Calculated properties

1. BaCaZr<sub>2</sub>O<sub>6</sub> [Fm-3m]: GGA-PBE calculated band gap 3.28 eV
2. double perovskite Ba<sub>2</sub>CaMoO<sub>6</sub>: GGA-PBE (remark: doubtful) static permittivity 54.4
3. Ta<sub>2</sub>CrN<sub>3</sub> [P-62m]: GGA-PBEsol volume 10.6 Å³/atom
4. Ag<sub>2</sub>CuSn [Pmm2], under biaxial strain of -1.6% in the (001) plane: GGA-PBEsol density of states within about 0.2 eV of the Fermi level 0.281 states/eV per atom, mean in-plane stress, positive in tension -1.688 GPa
5. Ni4GeSi3 [R3], -0.5% biaxial strain in the (11-20) plane: GGA-PBEsol volume 11.5 Å³/atom
6. BeMg<sub>3</sub>Hg<sub>3</sub>S<sub>7</sub> [R3m], under biaxial strain of +1% in the (0001) plane: PET-OMAD-S (machine-learned potential) volume 22.7 Å³/atom
7. CuCoSe<sub>2</sub> [P3m1]: PET-OMat-S (machine-learned potential) (remark: not the ground state) lowest optical phonon at the zone centre (negative if imaginary) 46.06 cm⁻¹
8. Nb<sub>4</sub>AsP<sub>3</sub> [C2], -1% [010] uniaxial strain: GGA-PBE longest distance from Nb to its first shell of neighbours 2.593 Å, mean transverse strain 0.257 %